A surface Ti atom (bonded to 5 O; 1.6 Å below the surface's top heavy atom; one of 3 alike) of fluorinated anatase TiO2(001), with 4.7 terminal F per nm² was studied in r2SCAN+rVV10 (remark: the real surface's full reconstruction is left out), where its d_min(Ti–O) equals 1.82 Å and its d_max(Ti–O) equals 1.92 Å.